First-principles data

[r2SCAN+rVV10] glassy GeSe2, one Xe atom, at one cell's lowest site, centred 3.58 Å from the nearest atom of the undisturbed glass, closest contact Xe to Se 3.75 Å (remark: not checked against measurements; a learned potential made the glass): binding energy of the dissolved species in the host (free gas as zero, negative if bound) = -0.30 eV, change in zero-point energy on dissolution = 0.01 eV
[r2SCAN+rVV10 on r2SCAN geometries] indium interstitial in amorphous Zr2Al2O7, charge +2, Fermi level at mid-gap, mean over cells' lowest sites (remark: not checked against measurements; a learned potential made the glass): insertion energy relative to bulk In = 1.04 eV, solution energy relative to an isolated In atom = -1.61 eV
[PBEsol on r2SCAN geometries] NbSi2 (space group P6222), interstitial Ge (remark: not checked against measurements; it pushes an atom of Si off its site): heat of solution of Ge from bulk germanium = 3.61 eV
[optB86b-vdW on r2SCAN geometries] Ta4N3 (space group I4/mmm, No. 139), Sn_Ta, vacancy-ordered rock-salt structure, the lowest of the inequivalent sites (remark: not checked against measurements): heat of solution of tin (references: bulk Sn and bulk Ta) = 4.38 eV
[PBEsol on r2SCAN geometries] Ti2AlN (space group P63/mmc, No. 194), Ge_Al (remark: not checked against measurements): heat of solution of germanium (references: bulk Ge and bulk Al) = -0.36 eV
[PBE0-D3(BJ) on r2SCAN+rVV10 geometries] glassy Na2Si2O5, one Ar atom, at one cell's lowest site, centred 2.82 Å from the nearest atom of the undisturbed glass, closest contact Ar to Na 2.89 Å (remark: not checked against measurements; a learned potential made the glass): binding energy of the dissolved species in the host (free gas as zero, negative if bound) = -0.04 eV
[RPBE on r2SCAN geometries] HfC (space group Fm-3m, No. 225), Cd_Hf, rich limits set by the pure elements or spontaneous vacancies, ignoring other compounds (remark: not checked against measurements): dissolution energy of Cd from bulk Cd (Hf-rich) = 6.19 eV, dissolution energy of Cd from bulk Cd (C-rich) = 5.07 eV
[r2SCAN] tungsten interstitial in amorphous HfO2, charge +4, Fermi level at mid-gap, mean over cells' lowest sites (remark: not checked against measurements; a learned potential made the glass): insertion energy relative to bulk W = 1.48 eV, solution energy relative to an isolated W atom = -6.45 eV